{"compound": "corundum (Al₂O₃)", "system": "Zn–Zr defect pair (Zn_Al–Zr_Al), charge +1, spin 1/2, about C1 symmetry, nucleus: Al with 6 O at 1.85 to 2.02 Å, 2.02 Å from the atom with the most spin", "method": "r2SCAN on HSE06 geometries", "remark": "the isotropic part lacks core polarization", "a_iso(²⁷Al) [MHz]": -8.37, "axial part b of the aluminum-27 hyperfine interaction (A∥ = A_iso + 2b) [MHz]": 0.58}